At the r²SCAN level, an O atom (bonded to 2 In and 2 Zn; 3.57 Å from the defect) at an O vacancy holding one H (charge +1; as H on metal; the missing O was bonded to 1 In, 1 Ga and 2 Zn; nearest metals Ga at 1.9 Å, In at 2.2 Å, Zn at 2.3 Å, Zn at 2.5 Å and Zn at 3.6 Å) in InGaZnO4 quenched into the amorphous state at 270 K ps⁻¹ (remark: such values missed their lab check; a learned potential made the glass; includes a lasting rearrangement of the glass) shows a ¹⁷O quadrupole coupling constant (C_Q) of 2.82 MHz and a η_Q of 0.60. At the rev-vdW-DF2//r2SCAN+rVV10 level, ZrCp(NMe2)3 adsorbed on dried amorphous SiO2, with strained, exposed Si and 1.4 free OH per nm² (coverage 0.69 per nm², reacted: split into ZrC9H17N2 (on O) and C2H6N (on Si), 1 Zr-N bond opened) (remark: the same calculation in r2SCAN+rVV10 missed its lab check; one small patch, and a learned potential made the glass; the surface is metastable, as it has a lower form; other products may be lower) shows an adsorption energy of the reacted state relative to the gas-phase molecule (negative if exothermic) of -3.50 eV. According to ωB97M-V//ωB97X-D3(BJ), gaseous GeH3(NHMe) (name: (methylamino)germane) (remark: not checked against measurements) has an IE_v of 8.93 eV and an adiabatic ionisation potential (AIP) of 8.24 eV. At the HSE level, oxygen vacancy near the a-Al2O3/a-In3GaZn2O8 interface (d = 2.1 Å from interface 2 into a-Al2O3, local coordination 2 × Al) (remark: one site in one model) shows a net spin moment, q = +2 of 0.00 μ_B and a shortest distance between Al atoms on opposite sides of the vacancy, charge state +2 of 5.11 Å. According to r2SCAN+rVV10//rev-vdW-DF2, the reaction Ir(acac)3(g) + 3/2 BH3(g) → Ir(s) + 3/2 BH2OC(CH3)(CHC(CH3)(O))(g) + 3/2 Hacac(g) (Hacac: acetylacetone (enol), acac: acetylacetonate) (remark: this method missed its lab check, putting depositions too far uphill) has a ΔE_el for the reaction of -3.90 eV, a free energy change of the reaction at 200 °C, 1 bar of each gas of -4.41 eV, a free energy change of the reaction at 300 °C, 1 bar of each gas of -4.53 eV and a free energy change of the reaction at 400 °C, 1 bar of each gas of -4.65 eV. According to harmonic transition-state theory on optB88-vdW//rev-vdW-DF2, CH3C(CH)CH2* dissociation to CH3C(CH)CH* + H* over ε-TaN(10-11) with N termination (remark: the same calculation in rev-vdW-DF2 missed its lab check on barriers) has a log10(k_f/s⁻¹) at 200 °C of 7.4, a log10(k_f/s⁻¹) at 300 °C of 8.5, a log10(k_f/s⁻¹) at 400 °C of 9.2 and a log10 of the site-normalized backward rate constant in s⁻¹ at unit coverages, 300 °C of 1.9. According to transition-state theory on rev-vdW-DF2//r2SCAN+rVV10, tetrakis(dimethylamido)hafnium adsorbed on a full inhibitor layer of bis(dimethylamino)dimethylsilane (bound by SiMe2(NMe2)2 + H* → SiC4H12N* + C2H7N; 1.7 per nm²) on a-HfO2 (6.7 OH/nm²) (1.19 nm² supercell, gas pressure 10 Pa) (remark: not checked against measurements; one patch of a glass that a learned potential made; with estimated vibrations) has a lg θ_eq for molecular adsorption at 250 °C, with no reactions considered of -8.9. According to r2SCAN+rVV10//rev-vdW-DF2, the elementary step MoO2Cl2* → MoO2Cl* + Cl* on H-covered Mo(110) with 5.3 preadsorbed H atoms per nm² (in-plane cell area 1.12 nm²) (remark: the same calculation in rev-vdW-DF2 missed its lab check on clean surfaces' barriers) has a transition-state energy relative to the gas-phase reactant of -5.01 eV and a difference in gas-referenced transition-state energy between the covered and clean surfaces (covered − clean) of 0.04 eV.